Calculated properties

PET-OMat-S (machine-learned potential) predicts that CrMo2TiB4 (space group Amm2, orthorhombic) ((100) in-plane biaxial strain of -1%) has a volume of 9.8 Å³/atom.
AM05 gives PbFe2 (space group P6_3/mmc, hexagonal) a net moment of 1.53 μB/atom.
GFN1-xTB (tight binding) gives ZrSi5N8 (space group Pm, monoclinic) a bulk modulus of 153 GPa.
DFT-PBEsol gives PbBeSSe (space group P3m1, trigonal) a density of 5.709 g/cm³, a mean distance to the nearest neighbour of 2.324 Å, a lattice constant a of 3.755 Å, a lattice constant c of 7.794 Å and a mean distance from the Be site to its 4 nearest neighbours of 2.234 Å.